DFT (r2SCAN) run on Y3Zr3CuTe2 (space group #189) finished: mean Bader basin volume (Y) = 17.9 Å³, mean Bader basin volume (Zr) = 23.4 Å³, mean Bader basin volume (Cu) = 24.3 Å³, mean Bader basin volume (Te) = 36.0 Å³